DFT results

At the r²SCAN+rVV10 level, the reaction O-H* + PH2(tBu) → O-PH(tBu)* + H2 (PH2(tBu) = (tert-butyl)phosphine) on amorphous SiO2 with 4.1 OH per 100 Å² of surface (1.45 nm² of surface per supercell) (remark: this method missed its lab check on barriers; one patch of a glass that a learned potential made; the slab has a lower form) shows an activation barrier (from the adsorbed state) of 2.81 eV and a transition-state energy (relative to the separated reactants) of 1.96 eV.
At the HSE06 (relaxed in HSE06) level, one N atom replacing one O atom in a-Ga2O3 (in place of an O atom that was bonded to four Ga atoms at 1.86, 1.94, 2.05 and 2.08 Å) (remark: a learned potential made the glass; not checked against measurements, and a related check on crystals missed; one site in one model) shows a reaction energy of filling the O vacancy (negative if favourable) (from ½N2, charge 0 when empty and -1 when filled, Fermi level at the conduction band minimum) of -0.61 eV and a reaction energy of filling the O vacancy (negative if favourable) (from ½N2, charge +2 when empty and -1 when filled, Fermi level at the conduction band minimum) of -1.87 eV.
According to RPA@PBEsol//r²SCAN+rVV10, HNMe2 adsorbed on Si(100)-(2×1), with one OH and one H on each dimer, and every OH on the same side of the row (0.85 intact molecules per nm²) (remark: not checked against measurements) has an adsorption energy (negative if bound) of -0.69 eV.
At the RPBE on rescaled r²SCAN geometries level, the C–vacancy complex in Cu (Fm-3m) (C with 5 neighboring Cu, incl. vacancy formation, μ_C from diamond) (remark: not checked against measurements) shows a solution energy (without zero-point energy) of 3.46 eV.
At the DD-PBE0 on HSE06 geometries level, the Mo_{Hf} defect in monoclinic HfO2 (charge 0, spin 1, about C1 symmetry, nucleus: Hf with 7 O at 2.04 to 2.24 Å, 3.41 Å from the atom with the most spin) (remark: hardly checked against measurements for such a metal; the isotropic part lacks core polarization) shows an isotropic ¹⁷⁷Hf hyperfine coupling a of 5.19 MHz and an axial ¹⁷⁷Hf hyperfine coupling b (A∥ = a + 2b) of 0.26 MHz.
According to optB88-vdW//rev-vdW-DF2, the decomposition of surface-bound BHCl to surface-bound BCl and hydrogen adatom on Mo(110) (remark: not checked against measurements) has a reaction energy (each species adsorbed separately) of -0.13 eV.
According to PBE0-D3(BJ)//ωB97X-D3(BJ), the dissociative attachment process e + ScCl3(AsH3) → Cl⁻ + ScCl2(AsH3) in the gas phase (remark: not checked against measurements) has a thermochemical threshold energy at 0 K of 1.68 eV.
At the transition-state theory on HSE06-D3(BJ)//r²SCAN+rVV10 level, the reaction SiH3CH3(g) → SiH2CH3* + H* (dissociative adsorption) at two neighbouring top atoms (bare C and bare C) on otherwise H-covered 4H-SiC(000-1) (0.98 nm² cell) (remark: r2SCAN+rVV10 missed its lab check on barriers; a spin crossing wasn't calculated; its electronic state is in doubt) shows a log10 of the rate of crossing the barrier in s⁻¹ (from the gas at 1 Torr, per free site, 1100 °C) of 2.9, a log10 of the rate of crossing the barrier in s⁻¹ (from the gas at 1 Torr, per free site, 1350 °C) of 3.0, a log10 of the rate of crossing the barrier in s⁻¹ (from the gas at 1 Torr, per free site, 1600 °C) of 3.1, a log10 of the rate constant of crossing the barrier in s⁻¹ (from the adsorbed state, 1100 °C) of 10.8 and a log10 of the rate constant of crossing the barrier in s⁻¹ (from the adsorbed state, 1350 °C) of 10.9.
According to transition-state theory on HSE06-D3(BJ)//r²SCAN+rVV10, the reaction N-H* + WCl5 → N-WCl4* + HCl on amorphous Si3N4 film surface with NH2 and NH site densities of 4.3 and 4.3 nm⁻², respectively (1.16 nm² periodic slab, gas held at 10 Pa) (remark: r2SCAN+rVV10 missed its lab check on sticking probabilities; its edge-sharing tetrahedra may be unusually reactive; one patch of a glass that a learned potential made; other bonds change too; the slab has a lower form) has a log10 of the reverse rate constant in s⁻¹ (250 °C) of 3.9 and a log10 of the reaction probability per collision (250 °C) of 0.0.
At the r²SCAN level, an O atom (bonded to 2 In and 1 Ga at 1.84 to 2.11 Å) in amorphous In-Ga-Zn oxide (In:Ga:Zn = 1:3:2) (defect-free, quenched sample 2) (remark: such values missed their lab check; a learned potential made the glass) shows a quadrupole coupling C_Q of ¹⁷O of 5.26 MHz and a field-gradient asymmetry η of 0.32.
At the HISS level, an O vacancy near the interface of SiO2 on a Si0.75Ge0.25(001) layer strained to the Si lattice (2.0 Å into the amorphous SiO2 from interface 1, total charge 0, reaction: Si-Si + H2 → Si-H + H-Si) (remark: one path at one site in one model; may include a change elsewhere in the stack; the reactants have a lower arrangement; not checked against measurements) shows an energy of the initial state relative to the neutral site alone and H2 in the gas of 0.23 eV.
At the CCSD(T)//ωB97X-D3(BJ) level, the gas-phase dissociation HfCl(OMe)2 → HfCl(OMe) + OCH3 (remark: not checked against measurements; the spin-orbit correction may lower a closed shell slightly too much) shows a bond dissociation energy at 0 K of 5.00 eV.
At the r²SCAN level, interstitial B at the Σ5 (310)[001] symmetric tilt grain boundary in CsCl-type NiAl (most stable site, one solute atom per 0.78 nm²) shows a shortest B-Ni distance from the solute of 2.07 Å, a shortest B-Al distance from the solute of 2.24 Å and a Voronoi volume of the B solute of 8.1 Å³.
According to B3LYP-D4/C-PCM, the first transition state in the aqueous cleavage of the Ta-O bond of TaO(OH)2-OTaO(OH)2 (a cluster model of Ta2O5) by NH3 (3 further explicit waters, etchant at 1 mol/L, a path on which the metal first binds the new group; at this point: Ta-N forms) has a Ta-O distance (bond to the leaving group) of 1.959 Å, a magnitude of the imaginary frequency of 133 cm-1, a Ta-N distance (forming bond) of 3.266 Å and an angle between the forming bond and the bond to the leaving group of 83 degrees.
At the HSE level, near-interfacial V_O in an amorphous HfO2/InGaZnO4 bilayer, both layers amorphous (6.7 Å into the amorphous InGaZnO4 from interface 2, total charge 0, reaction: the O vacancy + H2 → 2 H on its cations) (remark: one path at one site in one model; may include a change elsewhere in the stack; not checked against measurements) shows an energy of the transition state relative to the neutral site alone and H2 in the gas of 1.57 eV.
According to CCSD(T) with measured sublimation enthalpies, the reaction 4 AlH3(N(CH3)3)(g) + RuOF4(g) → Ru(s) + 4 AlF(g) + 4 N(CH3)3(g) + 5 H2(g) + H2O(g) has a reaction enthalpy at 298 K of -5.65 eV.
According to transition-state theory on ωB97M-V//r²SCAN+rVV10, the reaction [C2H5O]* + MoO2Cl2 → Cl* + [C2H5O]MoO2Cl at a full inhibitor layer of ethanol (bound by EtOH + OH* → C2H5O* + H2O; 4.5 per nm²) on hydroxylated monoclinic ZrO2(-111), with 4.5 bridging OH per nm² (1.33 nm² cell, gas at 10 Pa) (remark: not checked against measurements; no saddle was found; the products lie above the transition state; with estimated vibrations) has a log10 of the reaction probability per collision (400 °C) of 0.0.
At the LAK on r²SCAN geometries level, a Ga atom (bonded to 5 O; 3.73 Å from the defect) at an O vacancy holding one H (charge +1; as H on metal; the missing O was bonded to 3 In; nearest metals In at 2.1 Å, In at 2.2 Å, In at 2.4 Å, In at 3.1 Å and In at 3.2 Å) in amorphous phase of In-Ga-Zn-O with 4:2:3 cation stoichiometry (remark: such values missed their lab check; a learned potential made the glass) shows a quadrupole coupling C_Q of ⁷¹Ga of -12.5 MHz.
At the r²SCAN+rVV10 level, a single W adatom on fluorinated α-Al2O3(0001), with 15.3 bridging F per nm² (adsorption only, no surface reaction) (remark: this method missed its lab check) shows a binding energy against the free atom (positive if bound) of 0.17 eV.
At the B2GP-PLYP-D3(BJ)//ωB97X-D3(BJ) level, the gas-phase dissociative electron attachment e⁻ + HfCl2Br2 → HfClBr2⁻ + Cl (remark: not checked against measurements) shows a thermochemical threshold energy at 0 K of 3.91 eV.
According to scalar-relativistic MP2, the isolated neutral Y–Ta diatomic system (lowest state identified, atoms colliding head-on, vs. initial relative kinetic energy) (remark: not checked against measurements; lacks spin-orbit coupling, which matters here) has a distance of closest approach (at 100 eV) of 1.168 Å.
According to r²SCAN with HSE06 band edges, interstitial Zn in hexagonal La2O3 (P-3m1) (in the growth that favours it most, with chemical potentials relative to the elements of 0 eV for Zn) (remark: a lower state may be missing; not checked against measurements) has a formation energy with Fermi level in mid gap of 2.33 eV.
According to HSE06 on r²SCAN+rVV10 geometries, a slab model of the monoclinic Hf0.5Zr0.5O2 (100) surface (P21/c, free-standing, 6 cation layers) (alternating Hf and Zr planes, in-plane lattice parameters relaxed, as-cut areas used, clean surfaces) (remark: not checked against measurements; the k-mesh can miss a band edge) has an ionisation energy (mean of both faces) of 8.27 eV, an electron affinity (mean of both faces) of 3.22 eV and a calculated band gap (counting any surface states) of 5.0 eV.
At the transition-state theory on optB88-vdW//r²SCAN+rVV10 (no better than guessing on published processes) level, the initial uptake of MoCl5 after the inhibitor acetylacetone (enol) (100 Pa; a full layer wherever it stays) on bare Mo(110) versus AlN(0001), with NH2 on three in four of the top Al atoms and NH3 on the rest (at 10 Pa precursor) (remark: r2SCAN+rVV10 missed its lab check on sticking probabilities; first steps on ideal surfaces, not a film's selectivity; the limits are for a further step that takes 1 s or no time; this approach missed its lab check on selectivity; uptake on AlN may be too low; uptake on Mo(110) is rough) shows a lower limit of log10 of the uptake rate on Mo(110) over that on AlN (250 °C) of -1.8, a lower limit of log10 of the uptake rate on Mo(110) over that on AlN (400 °C) of -4.3, a lower limit of log10 of the uptake rate on Mo(110) over that on AlN (550 °C) of -5.9, a upper limit of log10 of the uptake rate on Mo(110) over that on AlN (250 °C) of 2.9, a upper limit of log10 of the uptake rate on Mo(110) over that on AlN (400 °C) of 1.7 and a upper limit of log10 of the uptake rate on Mo(110) over that on AlN (550 °C) of 1.4.